DFT results

According to PBE+D3, rock-salt AgF (Fm-3m) (remark: the same as without the splitting, since it is a metal in PBE+D3) has a highest Γ-point phonon frequency including LO-TO splitting of 181 1/cm. In experiments on it, the zone-centre LO phonon is 9.6 THz (NaCl structure).
According to PBE0, cubic TlCl (thallium chloride) (Pm-3m, No. 221) has a highest Γ-point phonon frequency including LO-TO splitting of 157 1/cm and a LO(Γ) frequency of 157 1/cm. In experiments on it, the zone-centre LO phonon is 158 cm⁻¹ (infrared reflectivity oscillator fit).
According to RPBE, ZnAl2O4 spinel (Fd-3m, No. 227) has a highest Γ-point phonon frequency including LO-TO splitting of 773 1/cm.
At the MS2 level, rock salt YbS (Fm-3m, No. 225) (remark: the same as without the splitting, since it is a metal in MS2) shows a highest Γ-point phonon frequency including LO-TO splitting of 242 1/cm. In experiments on it, the zone-centre LO phonon is 276 cm⁻¹ (77 K, IR).
According to HSE06+D3, tetragonal Ca12Al14O33 (calcium aluminum oxide) (I-4, No. 82) has a highest Γ-point phonon frequency including LO-TO splitting of 956 1/cm.
According to HSEsol, Mn3O4 (I41/amd) has a highest Γ-point phonon frequency including LO-TO splitting of 734 1/cm.
According to revPBE, AlB2-type MgB2 (P6/mmm) (remark: the same as without the splitting, since it is a metal in revPBE) has a highest Γ-point phonon frequency including LO-TO splitting of 679 1/cm.
According to optB86b-vdW, orthorhombic Ba2YCu3O7 (barium yttrium copper oxide) (Pmmm, No. 47) (remark: the same as without the splitting, since it is a metal in optB86b-vdW) has a highest Γ-point phonon frequency including LO-TO splitting of 577 1/cm.
According to HSEsol, KNb3O8 (Cmcm) has a highest Γ-point phonon frequency including LO-TO splitting of 1041 1/cm.
At the HSEsol level, rhombohedral Sn4As3 (tin arsenide) (R-3m, No. 166) (remark: the same as without the splitting, since it is a metal in HSEsol) shows a highest Γ-point phonon frequency including LO-TO splitting of 177 1/cm.
According to vdW-DF2, tetragonal SrFe2As2 (strontium iron arsenide) (I4/mmm, No. 139) (remark: the same as without the splitting, since it is a metal in vdW-DF2) has a highest Γ-point phonon frequency including LO-TO splitting of 233 1/cm.
According to BLYP, YVO4 (I41/amd) has a highest Γ-point phonon frequency including LO-TO splitting of 908 1/cm.
At the PBEsol, harmonic, on the crystal relaxed again in that level, zircon-type LuVO4 (I41/amd) shows a highest Γ-point phonon frequency including LO-TO splitting of 955 1/cm.
According to r²SCAN, harmonic, rhombohedral RbClO3 (R3m, No. 160) has a highest Γ-point phonon frequency including LO-TO splitting of 1021 1/cm.
According to BLYP, 413 MAX phase AlTi4N3 (remark: the same as without the splitting, since it is a metal in BLYP) has a highest Γ-point phonon frequency including LO-TO splitting of 569 1/cm.
According to hybrid DFT (HSE06), tetragonal BiOI has a highest Γ-point phonon frequency including LO-TO splitting of 508 1/cm.
At the r²SCANh level, 2H-SnS2 shows a highest Γ-point phonon frequency including LO-TO splitting of 364 1/cm.
According to DFT (r2SCAN), cubic GaN has a highest Γ-point phonon frequency including LO-TO splitting of 734 1/cm and a LO(Γ) frequency of 734 1/cm. When it is measured, the zone-centre LO phonon is 740 cm⁻¹ (zincblende, 298 K, Raman).
According to HSEsol, rock-salt RbBr (Fm-3m) has a highest Γ-point phonon frequency including LO-TO splitting of 125 1/cm and a LO(Γ) frequency of 125 1/cm. In experiments on it, the zone-centre LO phonon is 127 cm⁻¹ (infrared reflectivity oscillator fit).
At the r²SCAN0 level, monoclinic TiS3 (titanium sulfide) (P21/m, No. 11) shows a highest Γ-point phonon frequency including LO-TO splitting of 609 1/cm.
At the revPBE level, hexagonal Ti2InC (titanium indium carbide) (P63/mmc, No. 194) (remark: the same as without the splitting, since it is a metal in revPBE) shows a highest Γ-point phonon frequency including LO-TO splitting of 613 1/cm.
At the DFT (r2SCAN) level, inverse spinel MgFe2O4 (Imma, No. 74) (remark: with HSE06's ε∞) shows a highest Γ-point phonon frequency including LO-TO splitting of 744 1/cm.
At the vdW-DF2 level, rock-salt CrN (Fm-3m) (remark: the same as without the splitting, since it is a metal in vdW-DF2) shows a highest Γ-point phonon frequency including LO-TO splitting of 495 1/cm.
According to PBE0, gamma-CuBr (F-43m) has a highest Γ-point phonon frequency including LO-TO splitting of 159 1/cm and a LO(Γ) frequency of 159 1/cm. Measurements on it find a zone-centre LO phonon of 161 cm⁻¹ (zincblende).
At the PBE+D3 level, rock salt CaSe shows a highest Γ-point phonon frequency including LO-TO splitting of 265 1/cm and a LO(Γ) frequency of 265 1/cm. In the lab, it shows a zone-centre LO phonon of 220 cm⁻¹.
According to optB86b-vdW, Nb2CAs MAX phase (P63/mmc, No. 194) (remark: the same as without the splitting, since it is a metal in optB86b-vdW) has a highest Γ-point phonon frequency including LO-TO splitting of 615 1/cm.
At the revTPSS level, rock salt TiN (remark: the same as without the splitting, since it is a metal in revTPSS) shows a highest Γ-point phonon frequency including LO-TO splitting of 545 1/cm.
At the HSEsol level, AlSb (F-43m) shows a highest Γ-point phonon frequency including LO-TO splitting of 343 1/cm and a LO(Γ) frequency of 343 1/cm. Experimentally, it has a zone-centre LO phonon of 42.1 meV (single crystal, 300 K, p-type, infrared reflectivity).
According to PBE+D3, chalcopyrite ZnGeP2 has a highest Γ-point phonon frequency including LO-TO splitting of 398 1/cm.
According to DFT (r2SCAN), zircon-type TmPO4 has a highest Γ-point phonon frequency including LO-TO splitting of 1194 1/cm.
According to DFT-PBE, hübnerite (MnWO4) has a highest Γ-point phonon frequency including LO-TO splitting of 795 1/cm.
According to hybrid DFT (HSE06), orthorhombic PdSe2 has a highest Γ-point phonon frequency including LO-TO splitting of 285 1/cm.